In8P3Sb5 [Cm] (Cm order with 42% unlike pairs) was studied in PBEsol, where its energy relative to the Cm order with 54% unlike pairs equals 4.731 meV/atom.
Within PBEsol, YSc2GaN4 [P1] (P1 order with 50% unlike pairs) (remark: doubtful: it relaxed to a cell whose proportions differ from the given one's by over 8%) is found to have an energy relative to the Cm order with 54% unlike pairs of 11.76 meV/atom.
CaCu2SiSe3Te [Amm2] (Cm order with 41% unlike pairs) was studied in B1WC (remark: doubtful: it includes the strain energy of another functional's geometry), where its energy relative to the Cm order with 54% unlike pairs equals 7.318 meV/atom.